Crystal; System; Theory; Shortest bond length from In to the ligand's carboxyl O [Å]; Longest bond length from In to the ligand's carboxyl O [Å]; Shortest bond length from In to the ligand's amine N [Å]; Longest bond length from In to the ligand's amine N [Å]; Bond length from In to water [Å]
aqueous [In(C10H13N2O8)(H2O)]; "capped trigonal prismatic, singlet, ligand bound by 2 amine N and 4 carboxyl O, protonated at carboxyl O; ligand, in any protonation state: ethylenediaminetetraacetate"; B3LYP-D4/C-PCM with no outer waters; 2.173; 2.419; 2.365; 2.393; 2.267